DFT results

| crystal | system | functional | remark | result |
|---|---|---|---|---|
| adsorbed RhCl(CO)2 on Rh(111) with preadsorbed CH3 at 6.0 per nm² | 1.01 nm² of surface per periodic cell | rev-vdW-DF2 | the search may have missed a lower arrangement of the layer | shortest bond from adsorbate Rh to surface Rh 2.63 Å; shortest bond from adsorbate C to surface Rh 1.97 Å; shortest bond from adsorbate Cl to surface Rh 2.40 Å; longest Rh-C bond length within the adsorbate 1.99 Å; longest C-O bond length within the adsorbate 1.19 Å; Rh-Cl bond length within the adsorbate 2.37 Å |
| RhF4 on MnP-type RhSi(011), Si-terminated, in the b < a < c axis setting | - | rev-vdW-DF2 | - | shortest bond from adsorbate Rh to surface Rh 2.62 Å; shortest bond from adsorbate Rh to surface Si 2.89 Å; shortest bond from adsorbate F to surface Rh 2.38 Å; shortest bond from adsorbate F to surface Si 1.70 Å; longest Rh-F bond length within the adsorbate 2.18 Å |
| Rh(CH3CH(CH2)CH3)F2/RhAl(110) (Al/Rh-terminated) | - | rev-vdW-DF2 | - | shortest bond from adsorbate Rh to surface Rh 2.60 Å; shortest bond from adsorbate Rh to surface Al 2.82 Å; shortest bond from adsorbate F to surface Al 1.81 Å; Rh-C bond length within the adsorbate 2.04 Å; longest C-C bond length within the adsorbate 1.53 Å; Rh-F bond length within the adsorbate 2.06 Å |